DFT results

A (10-10) slab of TiMoN2 in P-3m1, trigonal (7.4 Å film) was studied in GGA-PBE, where its surface energy equals 1.96 J/m2.

Within GGA-PBEsol, the (10-10) surface of Li5Al4 in P-3m1 (3.8 Å film) is found to have a surface energy of 0.86 J/m2.

The (100) surface of MoMn in Cmmm (9.3 Å film) was studied in GGA-PBE, where its surface energy equals 2.43 J/m2.

Within r²SCAN, a (11-20) slab of molybdenum phosphide (MoP) in P63/mmc, hexagonal (4.8 Å film) (remark: doubtful: it includes the strain energy of another functional's geometry) is found to have a surface energy of 2.19 J/m2.